First-principles data

| Crystal | Space group | System | Functional | Remark | net spin moment [μ_B/atom] |
|---|---|---|---|---|---|
| Co₂Pt₄Ni₃ | C2/m, No. 12 | - | PBEsol | - | 0.79 |
| Mn₂Fe₃Pd | C2/m, No. 12 | - | r²SCAN | - | 2.48 |
| IrCo₂Ni₂Al₅ | P4mm, No. 99 | - | PBEsol | - | 0.11 |
| MnPt3Cu | Cmcm | (001) surface, 7.7 Å film | r²SCAN | not the ground state | 0.94 |
| MnCu2Ga | Fm-3m | (110) surface, 8.3 Å film | r²SCAN | - | 1.03 |
| MnPd₄CuNi₃ | Fmm2, No. 42 | - | HSE06 | - | 0.84 |
| alpha-neodymium metaborate | - | - | PBEsol | - | 0.30 |
| SrCoNi₂ | R-3m, No. 166 | - | mBEEF | - | 0.60 |
| (1 1 0)-oriented Hf₂MnRh surface | Fm-3m, No. 225 | 4.5 Å thick layer | EV93 | - | 0.42 |
| RbMgCrBr₆ | - | (11-20) surface slab, thickness ≈ 10 Å | TM | - | 0.33 |
| (10-11)-oriented Ni₃Cu₂ surface | R-3m, No. 166 | 8.5 Å thick layer | optB88-vdW | - | 0.34 |
| Fe₂IrAl₃ | P4/mmm, No. 123 | - | LDA | - | 0.19 |